Computed values

Sc₂O₂S (space group #194) was studied in r2SCAN, where its calculated energy band gap equals 2.36 eV.
BiLaSrCl₂ (space group #156) was studied in r2SCAN, where its calculated energy band gap equals 1.76 eV.
SrLiCl₃ (space group #194) was studied in r²SCAN+rVV10, where its calculated energy band gap equals 5.28 eV.
Within r2SCAN, Fe₂NaPN₄ (space group #31) is found to have a calculated energy band gap of 1.30 eV.
Within r2SCAN, BaAgSb (space group P63/mmc) is found to have a calculated energy band gap of 0.30 eV.
ordered K₀.₅Na₀.₅Si (space group #15) was studied in HSE06, where its calculated energy band gap equals 1.64 eV.
Within r²SCANh, Al₂Mg₇O₁₀ (space group #10) is found to have a calculated energy band gap of 6.60 eV.
VO(PO4) (space group P4/n) was studied in HSE06, where its calculated energy band gap equals 3.65 eV.
Within HSE06, TcCdCs₂Cl₆ (space group #225) is found to have a calculated energy band gap of 1.93 eV.
Within r²SCAN+U+rVV10, Cr(OH)F₂·H₂O (space group #9) is found to have a calculated energy band gap of 3.07 eV.
Ru2Be (space group Fddd) was studied in LDA, where its calculated energy band gap equals 0.00 eV.
Within HSE06, CaC₂O₅ (space group #167) is found to have a calculated energy band gap of 7.60 eV.
Within PBE, Gd₉C₂O₆Cl₂ (space group #166) is found to have a calculated energy band gap of 0.00 eV.
KClO₄ (space group #216) was studied in PBE, where its calculated energy band gap equals 5.18 eV. In experiments on KClO4 (Pnma), the band gap is 6.0 eV (approximate value).
Within r2SCAN, Pt₂MgSc (space group #225) is found to have a calculated energy band gap of 0.00 eV.
Pd₂PbO₂ (space group #15) (spin-unpolarized) was studied in r2SCAN, where its calculated energy band gap equals 0.00 eV.
Zn₂CuCsSe₃ (space group #194) was studied in HSE06, where its calculated energy band gap equals 0.31 eV.
Within r²SCAN+rVV10, AlKSi₂S₆ (space group #1) is found to have a calculated energy band gap of 3.51 eV.
B7C2N7 (space group Fmm2) was studied in PBE, where its calculated energy band gap equals 2.59 eV.
SrNaSb (space group #189) was studied in HSE06, where its calculated energy band gap equals 1.58 eV.
CdBiO₂Cl (space group #63) was studied in r²SCAN+rVV10, where its calculated energy band gap equals 2.12 eV.
AcRa₂SbO₆ (space group #12) was studied in HSE06, where its calculated energy band gap equals 5.10 eV.
eta-Mn3N2 (space group I4/mmm) was studied in r2SCAN, where its calculated energy band gap equals 0.00 eV.
AlSe (space group #160) was studied in HSE06, where its calculated energy band gap equals 1.86 eV.